Simulation summary

Q: What does DFT (LDA) give for cubic Cr1 Fe4 Rh1 (F-43m, no. 216) (remark: doubtful; without LO-TO splitting)?
A: The highest zone-center phonon frequency is 390 cm-1.

Q: What does vdW-DF2 give for Sc4Co2PdZn (R-3m) (spins alternating (0001) planes) (remark: doubtful: it includes the strain energy of another functional's geometry)?
A: The energy relative to the ferromagnetic start is 0.01 meV per Co atom.

Q: What does HSE06+D3 give for trigonal Pt1 S6 Sn1 Zr1 (P3m1, no. 156)?
A: The volume is 21.6 Å³/atom.

Q: What does PBEsol+DMFT give for monoclinic Fe2 Ni6 Pd1 (C2/m, no. 12)?
A: The largest lasting moment of a d shell in the paramagnet is 2.532 μB and the largest instantaneous moment of a d shell is 2.753 μB.

Q: What does GFN1-xTB (tight binding) give for trigonal ordered In0.5Ga0.5P (P3m1, no. 156) (under biaxial strain of +3% in the (0001) plane, other dimensions fixed)?
A: The energy relative to the unstrained cell is 20.14 meV/atom and the mean in-plane stress, positive in tension is 4.165 GPa.

Q: What does DFT-HSE06 give for orthorhombic ordered TiCoSi0.5Ge0.5 (Pmc2_1, no. 26) (Pmc21-type order, 25% pairs of dissimilar atoms) (remark: doubtful: it includes the strain energy of another functional's geometry)?
A: The formation energy is -0.56 eV/atom.

Task: estimate the DFT-PBEsol result for tetragonal F6 Na1 Pt1 Tl2 (I4/mmm, no. 139).
Answer: density of states within about 0.2 eV of the Fermi level 0.494 states/eV per atom

Task: estimate the DFT-HSE06 result for Co3Ni3Cu (Cm) (on the lattice of Co3Pt3Cu).
Answer: net magnetic moment 1.35 μB/atom

Task: estimate the DFT-r2SCAN result for Cr2Ru (Fd-3m) (at 3 GPa).
Answer: volume 11.9 Å³/atom

Q: What does DFT-HSE06 give for cubic Li1 Lu1 Ni1 Pb1 (F-43m, no. 216) ((001) plane strained biaxially by +1.5%) (remark: doubtful)?
A: The mean electron effective mass is 0.50 m_e.

Task: estimate the optB88-vdW result for monoclinic Co1 Fe2 Se4 (C2/m, no. 12) (remark: doubtful: it includes the strain energy of another functional's geometry).
Answer: formation energy -0.26 eV/atom

Q: What does TM give for trigonal ordered Sc0.5Ga2.5BN4 (P3m1, no. 156) (remark: doubtful: the cell isn't fully relaxed)?
A: The computed band gap is 1.87 eV.

Task: estimate the SevenNet-l3i5 (machine-learned potential) result for trigonal Al2 C2 Cr1 Ta3 (P3m1, no. 156) ((0001) plane strained biaxially by +3%).
Answer: energy relative to the unstrained cell 21.91 meV/atom and mean in-plane stress, positive in tension 8.092 GPa

Q: What does DFT-r2SCAN give for trigonal As3 Ga1 In7 N5 (P3m1, no. 156)?
A: The volume is 19.2 Å³/atom.

Q: What does DFT-PBEsol give for monoclinic Ga2 N2 O1 S1 Zn2 (Pm, no. 6)?
A: The shear modulus (Hill average) is 58.24 GPa, the Young's modulus (Hill average) is 152.4 GPa, the Poisson's ratio (Hill average) is 0.308, the longitudinal speed of sound in a polycrystal is 6.238 km/s and the transverse speed of sound in a polycrystal is 3.283 km/s.

Q: What does PET-OMAD-S (machine-learned potential) give for monoclinic Co7 V3 (C2/m, no. 12) ((100) plane strained biaxially by +1%)?
A: The volume is 10.7 Å³/atom.

Task: estimate the DFT-PBEsol result for cubic Fe3 S4 Zn1 (P-43m, no. 215) (remark: not the ground state; doubtful).
Answer: density of states within about 0.2 eV of the Fermi level 0.990 states/eV per atom, shear modulus (Hill average) 24.04 GPa, Young's modulus (Hill average) 65.79 GPa, elastic constant C11 145.8 GPa, elastic constant C12 51.91 GPa and elastic constant C44 14.83 GPa

Q: What does DFT-r2SCAN give for CoZr4N5 (I4/m) (spins alternating (110) planes)?
A: The density of states within about 0.4 eV of the Fermi level is 0.276 states/eV per atom, the largest spin moment on one atom is 2.080 μB and the energy relative to the ferromagnetic start is 30.31 meV per Co atom.

Task: estimate the SOGGA result for FeIr2Zn (P4/mmm) (remark: not the ground state).
Answer: bulk modulus 256 GPa

Q: What does optB88-vdW give for rhombohedral Cd2 Mg1 Te7 Zn4 (R3m, no. 160) ((0001) plane strained biaxially by +1.5%)?
A: The computed band gap is 0.86 eV.

Task: estimate the DFT-r2SCAN result for monoclinic Cu1 Pb1 Se3 Sn1 (P2_1/m, no. 11).
Answer: formation energy -0.41 eV/atom

Q: What does r2SCANh give for tetragonal Cl1 Eu1 F1 (P4/nmm, no. 129) (+1% strain applied along the [001] axis)?
A: The computed band gap is 1.82 eV.

Q: What does DFT-r2SCAN give for rhombohedral ordered Ga0.375Al0.625P0.125As0.875 (R3m, no. 160)?
A: The density is 4.148 g/cm³, the mean distance to the nearest neighbour is 2.437 Å, the lattice constant a is 3.993 Å, the lattice constant c is 78.25 Å and the mean distance from the Ga site to its 4 nearest neighbours is 2.445 Å.

Task: estimate the DFT-r2SCAN result for Zr2Ru3PdSi2Ge (Amm2).
Answer: volume 15.5 Å³/atom

Q: What does vdW-DF2 give for VMn2Si (P4/mmm) (-1.5% biaxial strain in the (001) plane)?
A: The volume is 11.8 Å³/atom.

Q: What does DFT-PBEsol give for tetragonal Ga1 Mg1 Pd6 (P4/mmm, no. 123) (remark: without LO-TO splitting)?
A: The highest zone-center phonon frequency is 266 cm-1.

Task: estimate the PBEsol+SOC result for tetragonal ordered CoNiGe0.5Si0.5 (P4mm, no. 99) (cell parameters taken from Pt2Ni2GeSi).
Answer: density of states within about 0.2 eV of the Fermi level 1.350 states/eV per atom, largest spin moment on one atom 0.863 μB and largest orbital moment on one atom, in size 0.102 μB

Q: What does EV93 give for trigonal ordered AlP0.5As0.5 (P-3m1, no. 164)?
A: The density of states within about 0.4 eV of the Fermi level is 0.185 states/eV per atom.

Q: What does DFT-PBEsol give for Nb3MoRu2 (P4/mmm) (+1.5% uniaxial strain along [001], other dimensions held) (remark: doubtful: the k-mesh, or the interpolation on it, may be too coarse)?
A: The density of states within about 0.2 eV of the Fermi level is 0.798 states/eV per atom.

Q: What does PET-OMat-S (machine-learned potential) give for CaPtAs2 (Cmcm)?
A: The formation energy is -0.75 eV/atom.

Task: estimate the SevenNet-l3i5+D3(BJ) (machine-learned potential) result for rhombohedral Cl1 H1 S1 Ti1 (R3m, no. 160).
Answer: volume 14.1 Å³/atom

Q: What does rev-vdW-DF2 give for SiSe2 (Ibam) (+1.5% uniaxial strain along [100]) (remark: doubtful: it relaxed to a cell whose proportions differ from the given one's by over 8%)?
A: The hole mass (harmonic mean over directions) is 1.240 m_e, the energy relative to the unstrained cell is 0.094 meV/atom and the uniaxial stress, positive in tension is 0.104 GPa.